DFT results

HISS run on ordered Sc₀.₅In₀.₂₅Al₀.₂₅N (P4mm, tetragonal) finished: calculated bandgap = 1.80 eV
DFT-LDA run on CdPbO3 (R-3), (0001) surface, 10.0 Å film finished: calculated bandgap = 0.58 eV
HSE run on CoPt₅(101) slab (P4/mmm, tetragonal), 10.6 Å slab finished: calculated bandgap = 0.00 eV
GGA-PBEsol run on Ta₆Nb₆Pd₃Pt (R3, rhombohedral) finished: calculated bandgap = 0.00 eV
HSE run on W₂NiP₃(100) slab (C2/m, monoclinic), 12.1 Å slab finished: calculated bandgap = 0.00 eV
vdW-DF3-opt1 run on Mg3Zn2CdS3Se3 (Cm) finished: calculated bandgap = 1.60 eV
HSE run on MgZr₃Co₂(110) slab (P4/mmm, tetragonal), 6.5 Å slab finished: calculated bandgap = 0.00 eV
optB88-vdW run on V₂In(110) slab (I4/mmm, tetragonal), 4.5 Å slab finished: calculated bandgap = 0.00 eV
r²SCAN run on Rb₄NiO₄ (C2/m, monoclinic) finished: calculated bandgap = 0.26 eV
HSE run on Pd₅AuAl₆(001) slab (P2/m, monoclinic), 13.0 Å slab finished: calculated bandgap = 0.00 eV
HISS run on RuNi₃Cu₂(112̄0) slab (P3m1, trigonal), 3.8 Å slab finished: calculated bandgap = 0.00 eV
HSE run on PtAgO₂ (C2/m, monoclinic) finished: calculated bandgap = 1.17 eV
HSE run on Ba₃Sr₂Pt(100) slab (Immm, orthorhombic), 8.8 Å slab finished: calculated bandgap = 0.00 eV
HISS run on Ni5GaSe2 (I4/mmm), sheet, 1 layer finished: calculated bandgap = 0.00 eV
GGA-PBEsol run on Mn₃Ge (Pm3̄m, cubic) finished: calculated bandgap = 0.00 eV; vs lab value: Mn3Ge (phase not stated): band gap 0 eV (a metal, no gap)
HSE run on SiGe (P4122) finished: calculated bandgap = 0.97 eV; vs lab value: Si0.5Ge0.5 (alloy, amorphous): optical gap 1.43 eV (film, hydrogenated a-Si,Ge:H, about 50 at.% Ge, magnetron sputtered, Tauc plot)
GGA-PBEsol run on Mo3WO6 (R3) finished: calculated bandgap = 0.00 eV
HSE run on Y2Sc2CSb2 (I4/mmm) finished: calculated bandgap = 0.00 eV
GGA-PBEsol run on La₃RhAu, slab cut parallel to the (110) plane, film thickness ~12 Å, plane indexed on the ordered lattice, Y replacing the outermost La atoms finished: calculated bandgap = 0.00 eV
HSE12s run on TiPdP (Pnma), (001) surface, 14.6 Å film finished: calculated bandgap = 0.00 eV
HISS+SOC run on MgY₂Cu₂(100) slab (P4/mbm, tetragonal), 7.6 Å slab finished: calculated bandgap = 0.00 eV
GGA-PBEsol run on MnPd₁₀(100) slab (C2/m, monoclinic), 13.4 Å slab finished: calculated bandgap = 0.00 eV
r²SCAN run on SrMnNiAs₂(100) slab (I4̄m2, tetragonal), 4.0 Å slab (remark: doubtful: the gap is so narrow that the bands may be crossed or inverted) finished: calculated bandgap = 0.11 eV
HSE06+D3(BJ) run on TaSnS₄ (C2/m, monoclinic), atomically thin sheet, 3-layer slab finished: calculated bandgap = 0.00 eV